Computed values

CsLiSe (space group P-6m2)
functional: PBEsol
remark: doubtful
harmonic average of the effective mass of holes over crystal directions: 1.137 mₑ

Y4Te3S4 (space group C2/m)
functional: r2SCAN
remark: doubtful
harmonic average of the effective mass of holes over crystal directions: 0.616 mₑ

SrSnF6 (space group Fm-3m)
functional: r2SCAN
remark: doubtful
harmonic average of the effective mass of holes over crystal directions: 6.066 mₑ

Ag2AlGaS4 (space group I-4)
functional: r²SCAN+D3(BJ)-ATM
harmonic average of the effective mass of holes over crystal directions: 0.756 mₑ
highest phonon frequency at q = 0 for the cell used in the calculation: 440.6 1/cm
alloy formation enthalpy from the I-42d parent compounds AgGaS2 and AgAlS2: 1.242 meV atom⁻¹

Pb2MgSnTe4 (space group P4mm)
functional: r2SCAN
harmonic average of the effective mass of holes over crystal directions: 0.074 mₑ

Li2Al2Se3Te (space group C2)
functional: WC
remark: doubtful
harmonic average of the effective mass of holes over crystal directions: 0.539 mₑ

ZnMg3SeTe3 (space group Pmm2)
functional: r2SCAN
harmonic average of the effective mass of holes over crystal directions: 0.715 mₑ

BaSrPdPtH8 (space group Cm)
functional: optB88-vdW
harmonic average of the effective mass of holes over crystal directions: 0.746 mₑ
alloy formation enthalpy from the C2/m parent compounds Ba2PdPtH8 and Sr2PdPtH8: 2.450 meV atom⁻¹